Computed values

When TbLu3Br6 in P2/m is calculated with r2SCAN+rVV10, the volume is 28.6 Å³/atom.